Calculated properties

1. S at the coincidence interface of Mo(001) with TiN(001), most stable site, one solute atom per 0.79 nm², matched at 8:9 surface cells, rotated by 45°, TiN strained by -0.7% and -0.7%: r²SCAN (remark: an idealized interface, with no sites tried inside the TiN) nearest Mo neighbour distance from the S solute 2.66 Å, nearest Ti neighbour distance from the S solute 2.66 Å, nearest N neighbour distance from the S solute 3.30 Å, net Bader charge of the S solute -1.18 e, Voronoi polyhedral volume of the S solute atom 16.1 Å3
2. grain-boundary S in bcc Mo, S3 (112)[1-10] symmetric tilt boundary, most stable site, one solute atom per 0.73 nm²: r²SCAN nearest Mo neighbour distance from the S solute 2.55 Å, net Bader charge of the S solute -1.08 e, Voronoi polyhedral volume of the S solute atom 15.3 Å3